With r²SCAN, we obtain for tetragonal CoIn₃La₄ (space group P4/mmm) a saturation magnetic polarisation Js of 0.028 T and a spin polarization at the Fermi level of 10 %.
Calculations on RhPtGe2 (space group Pmn21) with r²SCAN yield a V/N of 15.7 A^3/atom.
With HSE, we obtain for KVO(PO4) (space group P212121) a magnitude of the largest V magnetic moment within atomic spheres of 0.71 μB.
With r²SCAN, we obtain for rhombohedral Al₄CuGe₂La (space group R3̄m) a lanthanum 5d density of states at the Fermi energy per eV per lanthanum atom of 0.50, a lanthanum 4f density of states at the Fermi energy per eV per lanthanum atom of 0.052, a copper 3d density of states at the Fermi energy per eV per copper atom of 0.022, an aluminum 3p density of states at the Fermi energy per eV per aluminum atom of 0.094, a germanium 4s density of states at the Fermi energy per eV per germanium atom of 0.008 and a germanium 4p density of states at the Fermi energy per eV per germanium atom of 0.12.
Calculations on orthorhombic Cu₆NiZn₅ (space group Immm) with r²SCAN yield a shortest Cu–Zn bond length of 2.52 angstrom and a shortest Ni–Zn bond length of 2.54 angstrom.
Calculations on C20H20N4O6S2 (space group P-1) with r²SCAN+rVV10 yield an n-type DOS effective mass of 4.7 m0, an effective density of states at the conduction band edge at room temperature of 2.6e+20 per cm³, a splitting between the lowest and second-lowest conduction bands of 0.12 eV, an effective hole mass of 14 m0, a m*_DOS,h of 8.4 m0 and a valence-band effective DOS at room temperature of 6.1e+20 per cm³.
With r²SCAN, we obtain for trigonal CrFe₂V₆ (space group P3̄m1) a saturation magnetic polarisation Js of 0.13 T and a spin polarization at the Fermi level of 13 %.
With r²SCAN, we obtain for CuSe (space group P63mc) a DOS at the Fermi level of 0.73 per eV per atom.
Calculations on tetragonal Cl₂F₅Rb₃V₂ (space group I4/mmm) with r²SCAN+U yield a mh* (ab plane) of 37 m0.
Calculations on triclinic Ag₃AsMo₃O₁₃ (space group P1̄) with r²SCAN yield a shortest As–O bond length of 1.68 angstrom, a shortest Mo–O bond length of 1.71 angstrom and a shortest Ag–O bond length of 2.21 angstrom.
With r²SCAN, we obtain for rhombohedral Al₂CaPt₇Sr₂ (space group R3̄m) a shortest Pt–Al bond length of 2.49 angstrom, a nearest-neighbour spacing d(Pt–Pt) of 2.78 angstrom, a shortest Ca–Al bond length of 3.23 angstrom and a shortest Sr–Pt bond length of 3.23 angstrom.
With r²SCAN, we obtain for Ca2Zn5Ga3 (space group Ibam) a compression modulus of 66 GPa.
Calculations on monoclinic CrRh₂Se₄ (space group C2/m) with HSE yield a calculated VBM–CBM gap of 0.00 eV.
Calculations on orthorhombic F₆Na₂RbTi (space group Pnnm) with r²SCAN+U shifted to the HSE06 gap yield a na(589 nm) of 1.43, a refractive index along the b axis at 589 nm of 1.43 and an index of refraction along c at a wavelength of 589 nm of 1.42.
Calculations on monoclinic BiFeSe (space group P2₁/c) with r²SCAN yield a mean atoms-in-molecules (AIM) basin volume for Bi of 27.8 Å^3, a mean atoms-in-molecules (AIM) basin volume for Fe of 12.9 Å^3 and a mean atoms-in-molecules (AIM) basin volume for Se of 25.3 Å^3.
Calculations on CsK2CrF6 (space group P21/c) with r²SCAN+U yield a V/N of 18.1 A^3/atom.
Calculations on rhombohedral Br₄GaK (space group R3c) with r²SCAN+rVV10 yield an n-type DOS effective mass of 0.58 m0, an effective density of states at the conduction band edge at room temperature of 1.1e+19 per cm³, a splitting between the lowest and second-lowest conduction bands of 0.34 eV, an effective hole mass of 11 m0, a m*_DOS,h of 8.1 m0 and a valence-band effective DOS at room temperature of 5.8e+20 per cm³.
With r²SCAN+U, we obtain for Sr2TaVO6 (space group I4/m) a shortest Ta–O bond length of 1.98 angstrom, a shortest V–O bond length of 1.98 angstrom and a shortest Sr–O bond length of 2.63 angstrom.
With r²SCAN, we obtain for hexagonal As₂CoSc₂ (space group P6₃/mmc) a logarithmic derivative of the magnetic moment with respect to volume of 1.28 and a bulk modulus −V(∂P/∂V) of 99.6 GPa.
Calculations on orthorhombic AsLaNZn₂ (space group Cmcm) with r²SCAN yield a mean atoms-in-molecules (AIM) basin volume for La of 20.8 Å^3, a mean atoms-in-molecules (AIM) basin volume for Zn of 13.3 Å^3, a mean atoms-in-molecules (AIM) basin volume for As of 22.7 Å^3 and a mean atoms-in-molecules (AIM) basin volume for N of 15.6 Å^3.
Calculations on orthorhombic Ag₅Br₈Cr (space group Cmmm) with r²SCAN+U+rVV10 yield a calculated VBM–CBM gap of 0.70 eV.
With r²SCAN, we obtain for monoclinic CdH₂O₇P₂ (space group C2/c) an E above hull of 0.0 meV/atom, a cohesive energy (E_coh) of 4.62 eV/atom and a ρ of 3.50 g/cc.
Calculations on tetragonal EuIn₂Sn (space group P4/mmm) with r²SCAN yield a V/N of 26.3 A^3/atom.
With r²SCAN, we obtain for tetragonal AgGe₂Pd₇ (space group I4/mmm) a palladium 4d density of states at the Fermi energy per eV per palladium atom of 0.21, a silver 4d density of states at the Fermi energy per eV per silver atom of 0.11, a germanium 4s density of states at the Fermi energy per eV per germanium atom of 0.071 and a germanium 4p density of states at the Fermi energy per eV per germanium atom of 0.35.